rev-vdW-DF2 gives RuOF(ads) → RuF(ads) + O(ads) on Ru(0001) at an O precoverage of 3.9 nm⁻² (supercell area of 1.02 nm²) a d(Ru–O) at the transition state for the bond being cleaved of 2.33 Å, a modulus of the imaginary harmonic frequency of the transition structure on a rigid slab of 225 cm⁻¹, a Bader charge on the adsorbate in the transition state (net) of -0.78 e and an E$_{ZPE}$(TS) − E$_{ZPE}$(IS) of -0.02 eV.